Calculated properties

orthorhombic Zr4RuN2 (space group Cmcm) by r2SCAN -> density of states within about 0.4 eV of the Fermi level 0.454 states/eV per atom
tetragonal MgTiPdIn (space group P4mm) by r2SCAN+SOC -> density of states within about 0.4 eV of the Fermi level 0.729 states/eV per atom